Simulation summary

melt-quenched amorphous InGaZnO4 (quench rate 270 K/ps), O atom (bonded to 1 In, 1 Ga and 2 Zn at 1.84 to 2.16 Å), defect-free, quenched sample 5
functional: r2SCAN with semicore states
remark: such values missed their lab check; a learned potential made the glass
C_Q(¹⁷O): -2.61 MHz

amorphous oxide with a metal composition of In:Ga:Zn = 4:2:3, O atom (bonded to 1 In, 1 Ga and 1 Zn; 2.74 Å from the defect) at interstitial H (charge -1; as a hydroxyl; nearest metals Zn at 2.6 Å, In at 2.6 Å, In at 2.7 Å, Ga at 2.8 Å and Ga at 3.1 Å)
functional: HSE06 on r2SCAN geometries
remark: such values missed their lab check; a learned potential made the glass; it may ionize in a larger cell; metals trap two of the electrons, and in HSE06 such forms are almost never as stable as charge +1
C_Q(¹⁷O): 3.31 MHz

amorphous indium gallium oxide with an atomic In:Ga ratio of 1:1, O atom (of a hydroxyl; neighbours Ga at 1.89 Å (which has 3 O), In at 2.16 Å (7 O); H at 0.980 Å; 0.98 Å from the defect) at an O vacancy holding two H (charge +2; as one H on metal and a hydroxyl; the missing O was bonded to 1 In and 2 Ga; nearest metals Ga at 1.6 Å, In at 2.1 Å, Ga at 2.7 Å, Ga at 3.0 Å and In at 3.2 Å)
functional: LAK on r2SCAN geometries
remark: such values missed their lab check; a learned potential made the glass; the sign means little, as η is near 1
C_Q(¹⁷O): -5.52 MHz
quadrupolar asymmetry parameter η_Q: 0.98

amorphous oxide with a metal composition of In:Ga:Zn = 10:1:1, O atom (bonded to 3 In; 3.55 Å from the defect) at interstitial H (charge -1; as H on metal; nearest metals In at 2.0 Å, In at 2.0 Å, In at 2.5 Å, In at 3.0 Å and Zn at 3.1 Å)
functional: r2SCAN
remark: such values missed their lab check; a learned potential made the glass; usually not the lowest form at this charge
C_Q(¹⁷O): 4.03 MHz
quadrupolar asymmetry parameter η_Q: 0.34

amorphous oxide with a metal composition of In:Ga:Zn = 4:1:1, O atom (bonded to 2 In and 1 Ga; 2.63 Å from the defect) at an O vacancy holding one H (charge +1; as H on metal; the missing O was bonded to 4 In; nearest metals In at 2.0 Å, In at 2.3 Å, In at 2.6 Å, In at 2.6 Å and In at 3.5 Å)
functional: HSE06 on r2SCAN geometries
remark: such values missed their lab check; a learned potential made the glass
C_Q(¹⁷O): 4.02 MHz

amorphous oxide with a metal composition of In:Ga:Zn = 1:3:2, O atom (bonded to 1 In, 2 Ga and 1 Zn; 3.22 Å from the defect) at interstitial H (charge -1; as H on metal; nearest metals Zn at 1.9 Å, In at 1.9 Å, Ga at 2.6 Å, In at 2.8 Å and Zn at 2.8 Å)
functional: r2SCAN
remark: such values missed their lab check; a learned potential made the glass; usually not the lowest form at this charge; includes a lasting rearrangement of the glass
C_Q(¹⁷O): -1.97 MHz
quadrupolar asymmetry parameter η_Q: 0.14

amorphous indium zinc oxide with an atomic In:Zn ratio of 1:3, O atom (bonded to 4 Zn; 3.39 Å from the defect) at an O vacancy (charge +2; the missing O was bonded to 2 In and 1 Zn; nearest metals In at 2.3 Å, Zn at 2.3 Å, In at 2.7 Å, Zn at 2.8 Å and Zn at 2.9 Å)
functional: LAK on r2SCAN geometries
remark: such values missed their lab check; a learned potential made the glass; the sign means little, as η is near 1
C_Q(¹⁷O): -2.09 MHz

amorphous indium zinc oxide with an atomic In:Zn ratio of 5:1, O atom (bonded to 4 In at 2.10 to 2.42 Å), defect-free, quenched sample 1
functional: r2SCAN with semicore states
remark: such values missed their lab check; a learned potential made the glass
C_Q(¹⁷O): 2.97 MHz

amorphous oxide with a metal composition of In:Ga:Zn = 3:1:1, O atom (bonded to 1 In, 1 Ga and 2 Zn at 1.87 to 2.31 Å), defect-free, quenched sample 3
functional: r2SCAN with semicore states
remark: such values missed their lab check; a learned potential made the glass
C_Q(¹⁷O): 3.55 MHz

amorphous gallium zinc oxide with an atomic Ga:Zn ratio of 1:1, O atom (neighbours Ga at 1.89 Å (which has 4 O), Ga at 1.90 Å (5 O), Ga at 1.99 Å (4 O); 3.97 Å from the defect) at an O vacancy holding one H (charge +1; as H on metal; the missing O was bonded to 2 Ga and 1 Zn; nearest metals Zn at 1.9 Å, Ga at 2.1 Å, Ga at 2.2 Å, Ga at 3.2 Å and Zn at 3.2 Å)
functional: HSE06 on r2SCAN geometries
remark: such values missed their lab check; a learned potential made the glass
C_Q(¹⁷O): 4.79 MHz
quadrupolar asymmetry parameter η_Q: 0.39

amorphous gallium zinc oxide with an atomic Ga:Zn ratio of 1:2, O atom (bonded to 1 Ga and 2 Zn; 2.93 Å from the defect) at interstitial H (charge -1; as a hydroxyl; nearest metals Zn at 2.5 Å, Zn at 2.7 Å, Zn at 2.8 Å, Ga at 2.9 Å and Ga at 3.0 Å)
functional: HSE06 on r2SCAN geometries
remark: such values missed their lab check; a learned potential made the glass; it may ionize in a larger cell; metals trap two of the electrons, and in HSE06 such forms are almost never as stable as charge +1
C_Q(¹⁷O): 5.43 MHz

amorphous oxide with a metal composition of In:Ga:Zn = 2:2:1, O atom (bonded to 2 In and 1 Ga; 2.60 Å from the defect) at interstitial H (charge -1; as H on metal; nearest metals In at 1.9 Å, In at 2.0 Å, Zn at 2.5 Å, Ga at 2.7 Å and Zn at 3.1 Å)
functional: LAK on r2SCAN geometries
remark: such values missed their lab check; a learned potential made the glass; usually not the lowest form at this charge; includes a lasting rearrangement of the glass
C_Q(¹⁷O): 4.67 MHz

amorphous In-Ga oxide (In:Ga = 1:5), O atom (bonded to 1 In and 2 Ga; 2.04 Å from the defect) at interstitial H (charge +1; as a hydroxyl; nearest metals In at 2.4 Å, Ga at 2.5 Å, In at 2.6 Å, Ga at 3.0 Å and Ga at 3.4 Å)
functional: r2SCAN
remark: such values missed their lab check; a learned potential made the glass
C_Q(¹⁷O): -4.27 MHz
quadrupolar asymmetry parameter η_Q: 0.86

amorphous oxide with a metal composition of In:Ga:Zn = 1:1:2, O atom (bonded to 1 Ga and 2 Zn; 3.03 Å from the defect) at interstitial H (charge +1; as a hydroxyl; nearest metals Zn at 2.4 Å, Zn at 2.6 Å, Zn at 2.9 Å, In at 2.9 Å and In at 3.4 Å)
functional: r2SCAN
remark: such values missed their lab check; a learned potential made the glass
C_Q(¹⁷O): 4.86 MHz
quadrupolar asymmetry parameter η_Q: 0.35

a-Ga2O3, O atom (bonded to 3 Ga at 1.83 to 1.92 Å), defect-free, quenched sample 2
functional: HSE06 on r2SCAN geometries
remark: such values missed their lab check; a learned potential made the glass
C_Q(¹⁷O): 5.40 MHz

amorphous oxide with a metal composition of In:Ga:Zn = 1:1:4, O atom (bonded to 1 Ga and 3 Zn; 3.53 Å from the defect) at an O vacancy (charge 0; the missing O was bonded to 4 Zn; nearest metals Zn at 1.7 Å, Zn at 1.8 Å, Zn at 2.0 Å, Zn at 2.1 Å and Zn at 2.8 Å)
functional: LAK on r2SCAN geometries
remark: such values missed their lab check; a learned potential made the glass
C_Q(¹⁷O): 1.78 MHz

amorphous oxide with a metal composition of In:Ga:Zn = 5:1:6, O atom (bonded to 2 In and 2 Zn; 3.66 Å from the defect) at an O vacancy holding one H (charge +1; as H on metal; the missing O was bonded to 2 In and 2 Zn; nearest metals Zn at 2.0 Å, In at 2.3 Å, Zn at 2.4 Å, In at 2.5 Å and Zn at 2.9 Å)
functional: r2SCAN
remark: such values missed their lab check; a learned potential made the glass
C_Q(¹⁷O): 1.64 MHz
quadrupolar asymmetry parameter η_Q: 0.74

amorphous oxide with a metal composition of In:Ga:Zn = 2:1:2, O atom (bonded to 2 In and 1 Zn; 3.43 Å from the defect) at an O vacancy (charge +2; the missing O was bonded to 3 In; nearest metals In at 2.2 Å, In at 2.9 Å, In at 3.0 Å, Zn at 3.1 Å and Ga at 3.6 Å)
functional: r2SCAN
remark: such values missed their lab check; a learned potential made the glass
C_Q(¹⁷O): 5.21 MHz
quadrupolar asymmetry parameter η_Q: 0.70

amorphous oxide with a metal composition of In:Ga:Zn = 1:2:1, O atom (bonded to 3 Ga at 1.82 to 2.06 Å), defect-free, quenched sample 3
functional: r2SCAN
remark: such values missed their lab check; a learned potential made the glass
C_Q(¹⁷O): 5.36 MHz
quadrupolar asymmetry parameter η_Q: 0.46

amorphous indium zinc oxide with an atomic In:Zn ratio of 1:1, O atom (bonded to 4 In; 2.72 Å from the defect) at an O vacancy (charge +2; the missing O was bonded to 4 In; nearest metals In at 2.3 Å, In at 2.3 Å, In at 2.3 Å, In at 2.5 Å and In at 3.3 Å)
functional: HSE06 on r2SCAN geometries
remark: such values missed their lab check; a learned potential made the glass; the structure isn't a minimum in HSE06; includes a lasting rearrangement of the glass
C_Q(¹⁷O): 3.34 MHz

amorphous oxide with a metal composition of In:Ga:Zn = 3:1:2, O atom (neighbours Ga at 1.86 Å (which has 3 O), Zn at 1.89 Å (4 O), In at 2.12 Å (5 O); 2.38 Å from the defect) at an O vacancy holding one H (charge -1; as H on metal; the missing O was bonded to 2 In and 1 Ga; nearest metals In at 2.0 Å, In at 2.3 Å, Ga at 2.4 Å, Ga at 3.0 Å and Zn at 3.5 Å)
functional: r2SCAN
remark: such values missed their lab check; a learned potential made the glass; metals trap two of the electrons, and in HSE06 such forms are almost never as stable as charge +1
C_Q(¹⁷O): 4.15 MHz
quadrupolar asymmetry parameter η_Q: 0.22

amorphous oxide with a metal composition of In:Ga:Zn = 2:1:3, O atom (bonded to 2 In and 1 Zn; 2.67 Å from the defect) at interstitial H (charge -1; as a hydroxyl; nearest metals In at 2.5 Å, Zn at 2.7 Å, In at 2.8 Å, In at 2.8 Å and In at 3.1 Å)
functional: r2SCAN
remark: such values missed their lab check; a learned potential made the glass; it may ionize in a larger cell; metals trap two of the electrons, and in HSE06 such forms are almost never as stable as charge +1; includes a lasting rearrangement of the glass
C_Q(¹⁷O): 5.31 MHz
quadrupolar asymmetry parameter η_Q: 0.73

amorphous oxide with a metal composition of In:Ga:Zn = 5:1:3, O atom (bonded to 2 In and 2 Zn; 3.22 Å from the defect) at an O vacancy holding one H (charge -1; as H on metal; the missing O was bonded to 1 Ga and 2 Zn; nearest metals In at 1.6 Å, In at 1.8 Å, Zn at 1.9 Å, Zn at 3.5 Å and In at 3.6 Å)
functional: HSE06 on r2SCAN geometries
remark: such values missed their lab check; a learned potential made the glass; it may ionize in a larger cell; metals trap two of the electrons, and in HSE06 such forms are almost never as stable as charge +1
C_Q(¹⁷O): 3.31 MHz

amorphous In-Ga-Zn oxide (In:Ga:Zn = 2:1:1), O atom (bonded to 2 In, 1 Ga and 1 Zn; 3.17 Å from the defect) at an O vacancy (charge 0; the missing O was bonded to 3 In and 1 Ga; nearest metals In at 1.5 Å, In at 1.9 Å, Ga at 2.4 Å, In at 2.8 Å and Zn at 3.2 Å)
functional: HSE06 on r2SCAN geometries
remark: such values missed their lab check; a learned potential made the glass; includes a lasting rearrangement of the glass
C_Q(¹⁷O): 3.80 MHz